Simulation summary

Ir<sub>2</sub>SbAsS<sub>2</sub> (P2<sub>1</sub>, #4)
functional: r²SCAN
m<sub>e</sub>*: 0.49 m_e

GaIn<sub>3</sub>NAs<sub>3</sub> (R3m, #160)
functional: r²SCAN
electronic DOS in a window of about ±0.2 eV centered on the Fermi energy: 0.110 states/eV per atom

Y8ON (C2), -1.5% biaxial strain in the (010) plane
functional: r²SCAN
cell parameter a: 11.54 angstrom
cell parameter along the b axis: 5.442 angstrom
unit-cell parameter c: 10.38 angstrom
volumetric mass density: 4.232 g/cm3
average nearest-neighbour interatomic distance: 2.188 angstrom
minimum first-shell coordination distance d<sub>min</sub> of N: 2.183 angstrom

Cu2CrSnSe4 (I-42m)
functional: r²SCAN
volumetric mass density: 5.415 g/cm3
average nearest-neighbour interatomic distance: 2.447 angstrom
cell parameter a: 5.739 angstrom
unit-cell parameter c: 11.43 angstrom
average Sn-site bond length (4 nearest neighbors): 2.601 angstrom

Sn<sub>2</sub>BaTe<sub>3</sub> (P-3m1, #164), P3m1 ordering, 17% unlike pairs
functional: HSE
E − E(P-3m1 order, 33% unlike pairs): -12.01 meV per atom

GaAg<sub>2</sub>ZnLa<sub>4</sub> (R-3m, #166), R-3m ordering, 100% unlike pairs
functional: BEEF-vdW
electronic DOS in a window of about ±0.4 eV centered on the Fermi energy: 1.083 states/eV per atom

3R-WS<sub>2</sub> (R3m, #160)
functional: GFN1-xTB (tight binding)
remark: doubtful: it relaxed to a cell whose proportions differ from the given one's by over 8%
m<sub>e</sub>*: 0.87 m_e

ZnMnS<sub>2</sub> (P3m1, #156), ferromagnetic (10-10) sheets with alternating magnetization
functional: r²SCAN
largest on-site spin moment: 4.298 Bohr magnetons
total energy relative to the ferromagnetically initialized calculation: -127.9 meV per Mn atom